{"formula": "InAlB2N4", "sg": "P3m1, no. 156", "xc": "DFT (r2SCAN)", "remark": "doubtful", "average ε∞": 5.692, "mean long-wavelength refractive index": 2.386}
{"formula": "Ga4NP3", "sg": "P3m1, no. 156", "case": "[1-100] axis strained uniaxially by -1%", "xc": "EV93", "R(589 nm) [%]": 27.79, "n(589 nm)": 3.217, "extinction coefficient k at 589 nm": 0.193, "n(193 nm)": 1.815, "extinction coefficient k at 193 nm": 2.757}
{"formula": "RuIrCu3Al5", "sg": "Cm, no. 8", "xc": "r²SCAN+SOC", "theoretical Eg [eV]": 0.0}
{"formula": "HfFe2", "sg": "Fd-3m", "case": "on the lattice of HfMo2", "xc": "r²SCAN-L", "magnetic moment per atom [μB per atom]": 1.3, "experiment": "unstrained HfFe2 (MgCu2 type, Fd-3m): saturation moment per atom = 0.973 μB"}
{"formula": "YCoOsGe2", "sg": "I-4m2, no. 119", "xc": "MACE-MPA-0 (machine-learned potential)", "lowest zone-center optical phonon frequency (negative if imaginary) [1/cm]": 81.50}
{"formula": "PtAg3", "sg": "Pm-3m, no. 221", "xc": "SOGGA", "mean atomic volume [A^3/atom]": 16}
{"formula": "Fe2AlSe2", "sg": "I4/mmm, no. 139", "xc": "DFT-PBEsol", "magnetic moment per atom [μB per atom]": 1.1}
{"formula": "K2AcBiS4", "sg": "P2/m", "case": "on the lattice of K2AcBiSe4", "xc": "B3LYP", "theoretical Eg [eV]": 2.9}
{"formula": "Ca3Au2Zn2Sb4", "sg": "P-3m1, no. 164", "case": "under biaxial strain of +2.4% in the (0001) plane", "xc": "PET-MAD-S 1.6 (machine-learned potential)", "energy difference ΔE with respect to the unstrained lattice [meV per atom]": 14.82, "direction-averaged in-plane stress σip (positive for tension) [GPa]": 3.022}
{"formula": "B4AlP3As2", "sg": "Imm2, no. 44", "xc": "PET-OMAD-S (machine-learned potential)", "GH [GPa]": 87.48, "polycrystalline Young's modulus (Hill) [GPa]": 213.8, "isotropic Poisson ratio (VRH)": 0.222, "empirical-model Hv [GPa]": 13.21, "isotropic aggregate VP [km/s]": 8.110, "polycrystalline shear wave velocity [km/s]": 4.846}
{"formula": "AuS", "sg": "Fm-3m", "xc": "MACE-MPA-0 (machine-learned potential)", "remark": "doubtful: it includes the strain energy of another functional's geometry", "total-energy difference E − E_P21/c [meV per atom]": 178.0}
{"formula": "InSeCl (indium selenochloride)", "sg": "P3m1, no. 156", "xc": "TASK", "electron effective mass m* [m_e]": 0.76}
{"formula": "K2O (dipotassium monoxide)", "sg": "R-3m, no. 166", "xc": "rev-vdW-DF2", "electron effective mass m* [m_e]": 0.44}
{"formula": "UNi2P2", "sg": "I4/mmm, no. 139", "case": "uniaxial ε_[110] = +2.25%, ε⊥ = 0", "xc": "DFT-PBEsol", "remark": "doubtful: the average over energy may be far from the value at the Fermi level itself, and can even change the other way", "density of states within about 0.2 eV of the Fermi energy [states/eV per atom]": 1.344}
{"formula": "Mg4Sn3GeAs8", "sg": "P1", "case": "+1% uniaxial strain along [001]", "xc": "hybrid DFT (HSE06)", "mean atomic volume [A^3/atom]": 27}
{"formula": "Sc2AgGa2", "sg": "P4/mbm, no. 127", "xc": "hybrid DFT (HSE06)", "lowest zone-center optical phonon frequency (negative if imaginary) [1/cm]": 64.40}